DFT results

Q: What does AM05 give for CdZn4Se3Te2 [Cm]?
A: The volume is 25.7 Å³ per atom.

Q: What does LAK give for cubic Li1 Lu1 Ni1 Pb1 [F-43m, #216]?
A: The calculated bandgap energy is 0.35 eV.

Q: What does rMS-RPBEl give for triclinic Al1 C4 Hf1 Ta2 [P-1, #2]?
A: The mean density of states in a window of roughly ±0.4 eV centred on E$_{F}$ is 0.186 states/eV per atom.

Task: estimate the GGA-PBEsol result for CoPd3 [I4/mmm].
Answer: volume 13.7 Å³ per atom

Q: What does ωB97X give for hexagonal C1 Ga1 O1 Y1 [P6$_{3}$mc, #186]?
A: The energy at which optical absorption first reaches 10 per micrometre is 8.281 eV, the reflectivity at 589 nm is 12.82 %, the RI at 589 nm is 2.115, the optical extinction coefficient at a wavelength of 589 nm is 0.000, the RI at 193 nm is 2.472 and the optical extinction coefficient at a wavelength of 193 nm is 0.000.

Task: estimate the r2SCAN+SOC result for orthorhombic Ge1 Hf1 Ru1 [Pnma, #62] (-1% isotropic strain within the (100) plane).
Answer: mean density of states in a window of roughly ±0.4 eV centred on E$_{F}$ 0.368 states/eV per atom

Q: What does optB86b-vdW give for monoclinic Pt1 Se1 Tl1 [C2/m, #12] (remark: doubtful: it includes the strain energy of another functional's geometry)?
A: The heat of formation is -0.28 eV per atom.

Q: What does DFT-LDA give for tetragonal Co1 Cu2 Sc3 [P4/mmm, #123]?
A: The mean density of states in a window of roughly ±0.2 eV centred on E$_{F}$ is 0.808 states/eV per atom and the largest single-site spin moment (m$_{max}$) is 0.057 μB.

Q: What does r2SCAN+D3(BJ) give for orthorhombic Sn1 Te4 Zr1 [Cmc2$_{1}$, #36]?
A: The calculated bandgap energy is 0.36 eV.

Q: What does GGA-PBEsol give for TaMoNiAl [F-43m]?
A: The bulk modulus B$_{0}$ is 199 GPa.

Q: What does r²SCAN give for Sc3CoAg2 [Cmmm]?
A: The longest Sc–neighbour distance in the first coordination sphere is 3.631 angstrom.

Task: estimate the PET-MAD-S 1.6 (machine-learned potential) result for rhombohedral Mo15 Se19 Sn2 [R-3c, #167].
Answer: lowest zone-centre optic mode frequency (negative when imaginary) -51.45 cm-1